Simulation summary

Rb2HgAsBr6 (Fm-3m) by r2SCAN+rVV10, from the Fermi surface => average plasma frequency 2.80 eV
F6 Mn1 Ni1 (R$\bar{3}$, no. 148) by r2SCAN+U (remark: without scattering by spins) => lattice thermal conductivity along the a axis at room temperature from the Boltzmann transport equation with r2SCAN+U 8.35 W/(m·K), b-axis κ$_L$ at room temperature from the phonon BTE with r2SCAN+U 8.35 W/(m·K), c-axis lattice thermal conductivity at room temperature from the Boltzmann transport equation with r2SCAN+U 11.62 W/(m·K), maximum directional κ$_L$ at room temperature from the r2SCAN+U phonon Boltzmann transport equation 11.62 W/(m·K), directionally averaged isotopically pure lattice thermal conductivity κ$_{lat}$ at room temperature from the Boltzmann transport equation with r²SCAN+U 9.47 W/(m·K)
Bi1 Co1 O6 Te1 (P$\bar{3}$1c, no. 163) by r2SCAN+U => theoretical density 7.31 g/cm3, energy relative to competing phases -43 meV/atom
calcium-ferrite-type CaGa$_2$O$_4$ (Pnma, no. 62) by fully quasi-harmonic phonons in HSE06 (with r2SCAN's k-mesh correction) => average linear thermal expansion coefficient at room temperature (HSE06, full QHA) 10.2 ppm/K
Pt2 Rh5 (I4/mmm, no. 139) by r2SCAN => bulk elastic modulus 280 GPa
In1 P3 Sr3 (Pnma, no. 62) by G0W0 with spin-orbit coupling => theoretical band gap E$_g$ 1.73 eV
P4 Rb2 Si1 Zn3(123) slab (Ibam, no. 72) by r2SCAN+rVV10 => γ$_{surf}$ 0.53 J m-2
Se4 Sn3 Sr1(100) slab (Cmmm, no. 65) by r2SCAN => γ$_{surf}$ 0.22 J m-2
LiAlAs2O7 (C2) by r2SCAN+rVV10 => volume 10.7 Å³ per atom
Lu4 O9 Sr3 (R3, no. 146), temperature: 300, mass of: Sr, mass: 137.3 by Boltzmann equation in r2SCAN, with Sr's mass set to 137.3 => directionally averaged κ$_L$ at room temperature from the r2SCAN phonon BTE with one element's mass altered 3.42 W/(m·K), lattice thermal conductivity along the most conductive direction at room temperature (BTE, r2SCAN, atomic mass of one element changed) 3.47 W/(m·K), minimum over directions of the lattice thermal conductivity κ$_l$ at room temperature from r2SCAN Boltzmann transport with mass substitution on one element 3.33 W/(m·K), ratio of κ$_{ph}$ along the most conductive direction to that along the least conductive at room temperature with one element assigned a different mass (Boltzmann transport, r²SCAN meta-GGA) 1.04, isotopically pure average lattice thermal conductivity at room temperature (r2SCAN, BTE, one element's mass changed) 3.43 W/(m·K), average phonon linewidth-to-frequency ratio at room temperature from the r2SCAN Boltzmann transport equation with the mass of one element modified 3.24 %
Ag3 Bi1 Te4 (C2/m, no. 12) by r2SCAN+rVV10, for the best-conducting or the mean polarisation (remark: above a zero of ε1 at 1.56 eV that is too damped to count) => first plasmon energy E$_p$ (best-conducting or mean polarisation) 14.60 eV
TiGeTe4 (Cmc21) by HSE06+D3 => theoretical band gap E$_g$ 0.58 eV
In1 O4 W1 (P2/c, no. 13), double counting: following, bands: r2scan, kelvin: 600, wavelength: 633 by r2SCAN+DMFT at 600 K with no U on the anions, paramagnetic => lowest plasmon energy ħω_p from DMFT (highest-conductivity or averaged polarization) 1.81 eV
N4 Zn1 Zr8 (I4/m, no. 87) by r2SCAN => bulk elastic modulus 145 GPa
Be1 In2 Te4 (I$\bar{4}$, no. 82) by r2SCAN+rVV10 => volume 31.6 Å³ per atom
Ag1 In1 Mg2 Se4 (Pmn2$_1$, no. 31) by r2SCAN => theoretical density 4.49 g/cm3, energy relative to competing phases 7 meV/atom, cohesive energy 3.35 eV/atom
Fe2 O6 W1 (Pbcn, no. 60), temperature: 300, mass of: W, mass: 55.9 by Boltzmann equation in r2SCAN+U, with W's mass set to 55.9 (remark: without scattering by spins) => lattice thermal conductivity along the b axis at room temperature (BTE, r2SCAN+U) with the atomic mass of one element modified 4.07 W/(m·K), κ$_L$ along c at room temperature (r2SCAN+U BTE, modified mass for one element) 6.57 W/(m·K)
CrAlB (Cmcm) by r2SCAN => theoretical density 4.91 g/cm3, energy relative to competing phases 1 meV/atom, cohesive energy 4.75 eV/atom, DOS at the Fermi level 0.27 per eV per atom
Ti2V3C5 (C2/m), (101) surface by r2SCAN => WF 4.07 eV
Sc2TiN3 (P-3m1) by r2SCAN => theoretical density 4.68 g/cm3, energy relative to competing phases 1 meV/atom, cohesive energy 6.62 eV/atom, DOS at the Fermi level 0.22 per eV per atom
ordered ZnGeAs$_{0.5}$P$_{1.5}$ (C2, no. 5) by r2SCAN => κ$_{lat}$ along the a axis at room temperature from the phonon Boltzmann equation in r2SCAN 27.60 W/(m·K), κ$_{ph}$(300 K) parallel to b from the Peierls–Boltzmann equation at the r²SCAN level 25.53 W/(m·K), c-axis κ$_{lat}$ at room temperature from first-principles Boltzmann transport (r²SCAN) 29.68 W/(m·K), phonon mean free path at which the normalized cumulative κ$_L$ reaches 0.5 (BTE with r2SCAN, T = 300 K) 370.3 nm, average lattice thermal conductivity κ$_L$ at room temperature without isotope scattering (Boltzmann transport equation, r2SCAN) 29.47 W/(m·K), τ$_{4ph}$⁻¹/τ$_{tot}$⁻¹ for heat-carrying modes (r2SCAN-BTE, T = 300 K) 7.4 %
H1 Mg1 Rh3 (Pm$\bar{3}$m, no. 221) by r2SCAN => magnetic moment 0.00 μB per atom
Hf2Nb2C3 (R-3m) by r2SCAN => volume 13.2 Å³ per atom
Co1 Fe7 (Im$\bar{3}$m, no. 229) by r2SCAN+rVV10 => magnetic moment 2.52 μB per atom